rearranged form of bare monoclinic HfO2(001), then modified (O replaced by 2 Cl: 5.7 per nm²), recoil ejection of HfCl4 from the surface, kick along the outward normal to the group HfCl4 as a whole with ligands that it shared with its neighbours, which has 1 Hf-O and 2 Cl-Hf bonds to the surface and whose Hf lies 1.98 Å below the highest atom, 1.06 nm² cell at 0 K by r²SCAN molecular dynamics (remark: not checked against measurements; may be off, as the trajectory didn't conserve energy well) => outward translational energy of desorbed HfCl4 (estimated, 3.703 eV recoil) 0.01 eV